{"formula": "single interstitial Ir atom in a-MgSiO3", "case": "total cell charge 0, mean over cells of the lowest-energy site", "xc": "r²SCAN", "remark": "a learned potential made the glass", "Bader charge of Ir [e]": -0.29, "net spin moment [μB]": 1}
{"formula": "clean Ir(111)", "case": "surface Ir atom (bonded to 9 Ir, and to Cl of the adsorbate; level with the adsorbate-free surface's top heavy atom; one of 5 alike) beside the adsorbed product of the step MoCl5 → MoCl4* + Cl*, 0.98 nm⁻² coverage", "xc": "r2SCAN on r2SCAN+rVV10 geometries", "remark": "the product may have lower forms", "Bader charge of Ir (ground state) [e]": 0.05, "Bader charge of Ir (with the core hole, counting its charge) [e]": -0.11, "range of the initial-state Ir 4f7/2 shifts over the like atoms (highest less lowest) [eV]": 0.13}
{"formula": "Mo2C", "sg": "Pbcn", "case": "Ir migration by the vacancy mechanism, on Mo's site, paired with a vacancy of Mo, axes a < c < b", "xc": "r²SCAN", "Bader charge of Ir (in the lowest state) [e]": -0.23, "magnetic moment of Ir (in the lowest state) [μB]": 0, "relaxation volume (in the lowest state) [Å³]": -5.4, "shortest Ir-C distance (in the lowest state) [Å]": 2.06}